Computed values

Q: What does r²SCAN+rVV10 give for monoclinic KLaSe<sub>4</sub>Si (P2<sub>1</sub>)?
A: The rms displacement at 298 K (K, a) is 0.184 Å, the rms displacement at 298 K (K, b) is 0.191 Å, the rms displacement at 298 K (K, c) is 0.136 Å, the rms displacement at 298 K (La, a) is 0.111 Å, the rms displacement at 298 K (La, b) is 0.127 Å and the rms displacement at 298 K (La, c) is 0.116 Å.

Q: What does r²SCAN give for orthorhombic Ba<sub>4</sub>O<sub>10</sub>Ru<sub>3</sub> (Cmce)?
A: The rms displacement at 298 K (Ba, a) is 0.085 Å, the rms displacement at 298 K (Ba, b) is 0.079 Å, the rms displacement at 298 K (Ba, c) is 0.104 Å, the rms displacement at 298 K (Ru, a) is 0.062 Å, the rms displacement at 298 K (Ru, b) is 0.065 Å and the rms displacement at 298 K (Ru, c) is 0.063 Å.

Task: estimate the r²SCAN result for orthorhombic Ag<sub>2</sub>AsNa<sub>4</sub>P (Amm2).
Answer: rms displacement at 298 K (Na, a) 0.177 Å, rms displacement at 298 K (Na, b) 0.145 Å, rms displacement at 298 K (Na, c) 0.153 Å, rms displacement at 298 K (Ag, a) 0.100 Å, rms displacement at 298 K (Ag, b) 0.149 Å and rms displacement at 298 K (Ag, c) 0.119 Å

Q: What does r²SCAN give for Ag2MgSiS4 (I-42m)?
A: The rms displacement at 298 K (S, c) is 0.119 Å and the rms displacement at 298 K (S, perpendicular to c) is 0.120 Å.

Q: What does r²SCAN give for hexagonal AgDySn (P6<sub>3</sub>mc)?
A: The rms displacement at 298 K (Dy, c) is 0.082 Å, the rms displacement at 298 K (Dy, perpendicular to c) is 0.086 Å, the rms displacement at 298 K (Ag, c) is 0.114 Å, the rms displacement at 298 K (Ag, perpendicular to c) is 0.092 Å, the rms displacement at 298 K (Sn, c) is 0.085 Å and the rms displacement at 298 K (Sn, perpendicular to c) is 0.080 Å.

Task: estimate the r²SCAN result for orthorhombic CuO<sub>5</sub>RhSr<sub>2</sub> (Cmc2<sub>1</sub>).
Answer: rms displacement at 298 K (Sr, a) 0.071 Å, rms displacement at 298 K (Sr, b) 0.089 Å, rms displacement at 298 K (Sr, c) 0.086 Å, rms displacement at 298 K (Cu, a) 0.077 Å, rms displacement at 298 K (Cu, b) 0.114 Å and rms displacement at 298 K (Cu, c) 0.125 Å

Task: estimate the r²SCAN result for SrHg2O2Cl2 (P21/c).
Answer: rms displacement at 298 K (O, a) 0.106 Å, rms displacement at 298 K (O, b) 0.116 Å, rms displacement at 298 K (O, c) 0.112 Å, rms displacement at 298 K (Cl, a) 0.135 Å, rms displacement at 298 K (Cl, b) 0.133 Å and rms displacement at 298 K (Cl, c) 0.127 Å

Task: estimate the r²SCAN+rVV10 result for monoclinic O<sub>5</sub>PdSe<sub>2</sub> (C2/c).
Answer: rms displacement at 298 K (O, a) 0.111 Å, rms displacement at 298 K (O, b) 0.116 Å and rms displacement at 298 K (O, c) 0.136 Å

Q: What does r²SCAN give for monoclinic O<sub>2</sub>ScTeY (P2<sub>1</sub>/m)?
A: The rms displacement at 298 K (O, a) is 0.092 Å, the rms displacement at 298 K (O, b) is 0.075 Å, the rms displacement at 298 K (O, c) is 0.073 Å, the rms displacement at 298 K (Te, a) is 0.087 Å, the rms displacement at 298 K (Te, b) is 0.099 Å and the rms displacement at 298 K (Te, c) is 0.091 Å.

Q: What does r²SCAN give for trigonal Al<sub>2</sub>O<sub>7</sub>Rb<sub>2</sub>Sb<sub>2</sub> (P-3m1)?
A: The rms displacement at 298 K (O, c) is 0.130 Å and the rms displacement at 298 K (O, perpendicular to c) is 0.115 Å.

Task: estimate the r²SCAN+rVV10 result for monoclinic Ba<sub>2</sub>BrI<sub>3</sub> (C2/m).
Answer: rms displacement at 298 K (Br, a) 0.151 Å, rms displacement at 298 K (Br, b) 0.157 Å and rms displacement at 298 K (Br, c) 0.164 Å

Q: What does r²SCAN+rVV10 give for CaAl2Si2-type As<sub>2</sub>BaMg<sub>2</sub>?
A: The rms displacement at 298 K (Ba, c) is 0.095 Å, the rms displacement at 298 K (Ba, perpendicular to c) is 0.094 Å, the rms displacement at 298 K (Mg, c) is 0.094 Å, the rms displacement at 298 K (Mg, perpendicular to c) is 0.100 Å, the rms displacement at 298 K (As, c) is 0.086 Å and the rms displacement at 298 K (As, perpendicular to c) is 0.087 Å.

Q: What does r²SCAN+rVV10 give for monoclinic C<sub>6</sub>H<sub>6</sub>CuN<sub>2</sub>O<sub>4</sub> (C2/c)?
A: The rms displacement at 298 K (O, a) is 0.162 Å, the rms displacement at 298 K (O, b) is 0.142 Å, the rms displacement at 298 K (O, c) is 0.126 Å, the rms displacement at 298 K (N, a) is 0.106 Å, the rms displacement at 298 K (N, b) is 0.111 Å and the rms displacement at 298 K (N, c) is 0.153 Å.

Q: What does r²SCAN give for tetragonal H<sub>5</sub>K<sub>3</sub>Mn (I4/mcm)?
A: The rms displacement at 298 K (K, c) is 0.162 Å, the rms displacement at 298 K (K, perpendicular to c) is 0.166 Å, the rms displacement at 298 K (Mn, c) is 0.122 Å, the rms displacement at 298 K (Mn, perpendicular to c) is 0.147 Å, the rms displacement at 298 K (H, c) is 0.245 Å and the rms displacement at 298 K (H, perpendicular to c) is 0.259 Å.

Task: estimate the r²SCAN+U+rVV10 result for FeC4O4·2H2O (R-3).
Answer: rms displacement at 298 K (Fe, c) 0.104 Å, rms displacement at 298 K (Fe, perpendicular to c) 0.105 Å, rms displacement at 298 K (H, c) 0.174 Å, rms displacement at 298 K (H, perpendicular to c) 0.187 Å, rms displacement at 298 K (C, c) 0.131 Å and rms displacement at 298 K (C, perpendicular to c) 0.139 Å

Q: What does r²SCAN give for rhombohedral B<sub>12</sub>Cs<sub>3</sub>H<sub>12</sub>I (R-3m)?
A: The rms displacement at 298 K (I, c) is 0.166 Å and the rms displacement at 298 K (I, perpendicular to c) is 0.150 Å.

Q: What does r²SCAN give for orthorhombic LaOS (Cmce)?
A: The rms displacement at 298 K (La, a) is 0.076 Å, the rms displacement at 298 K (La, b) is 0.072 Å, the rms displacement at 298 K (La, c) is 0.072 Å, the rms displacement at 298 K (O, a) is 0.095 Å, the rms displacement at 298 K (O, b) is 0.081 Å and the rms displacement at 298 K (O, c) is 0.082 Å.

Task: estimate the r²SCAN result for monoclinic Ba<sub>2</sub>Li<sub>2</sub>S<sub>5</sub>U (C2/m).
Answer: rms displacement at 298 K (U, a) 0.091 Å, rms displacement at 298 K (U, b) 0.075 Å, rms displacement at 298 K (U, c) 0.089 Å, rms displacement at 298 K (S, a) 0.106 Å, rms displacement at 298 K (S, b) 0.097 Å and rms displacement at 298 K (S, c) 0.106 Å

Task: estimate the r²SCAN result for monoclinic B<sub>2</sub>BeNa<sub>2</sub>O<sub>5</sub> (C2/c).
Answer: rms displacement at 298 K (Na, a) 0.111 Å, rms displacement at 298 K (Na, b) 0.117 Å, rms displacement at 298 K (Na, c) 0.113 Å, rms displacement at 298 K (Be, a) 0.085 Å, rms displacement at 298 K (Be, b) 0.079 Å and rms displacement at 298 K (Be, c) 0.104 Å

Q: What does r²SCAN+rVV10 give for monoclinic Cr<sub>2</sub>MnSe<sub>6</sub> (C2/m)?
A: The rms displacement at 298 K (Mn, a) is 0.096 Å, the rms displacement at 298 K (Mn, b) is 0.086 Å, the rms displacement at 298 K (Mn, c) is 0.099 Å, the rms displacement at 298 K (Cr, a) is 0.097 Å, the rms displacement at 298 K (Cr, b) is 0.102 Å and the rms displacement at 298 K (Cr, c) is 0.105 Å.

Q: What does r²SCAN+U give for SrMgCoF6 (P-31c)?
A: The rms displacement at 298 K (F, c) is 0.131 Å and the rms displacement at 298 K (F, perpendicular to c) is 0.118 Å.

Task: estimate the r²SCAN result for orthorhombic K<sub>2</sub>Ni<sub>3</sub>S<sub>4</sub> (Fddd).
Answer: rms displacement at 298 K (K, a) 0.159 Å, rms displacement at 298 K (K, b) 0.155 Å, rms displacement at 298 K (K, c) 0.156 Å, rms displacement at 298 K (Ni, a) 0.108 Å, rms displacement at 298 K (Ni, b) 0.109 Å and rms displacement at 298 K (Ni, c) 0.123 Å

Q: What does r²SCAN give for BaBe2Si2O7 (Pnma)?
A: The rms displacement at 298 K (Ba, a) is 0.089 Å, the rms displacement at 298 K (Ba, b) is 0.105 Å, the rms displacement at 298 K (Ba, c) is 0.087 Å, the rms displacement at 298 K (Be, a) is 0.074 Å, the rms displacement at 298 K (Be, b) is 0.074 Å and the rms displacement at 298 K (Be, c) is 0.072 Å.

Task: estimate the r²SCAN result for orthorhombic Al<sub>2</sub>B<sub>2</sub>Fe<sub>3</sub> (Cmmm).
Answer: rms displacement at 298 K (Fe, a) 0.060 Å, rms displacement at 298 K (Fe, b) 0.060 Å, rms displacement at 298 K (Fe, c) 0.058 Å, rms displacement at 298 K (Al, a) 0.069 Å, rms displacement at 298 K (Al, b) 0.066 Å and rms displacement at 298 K (Al, c) 0.068 Å